According to DFT-r2SCAN, Ga substituting for Zn (site 1 of 2) in ZnAs2 (space group P21/c) (1 in 16) (remark: doubtful) has a substitutional energy of 0.46 eV.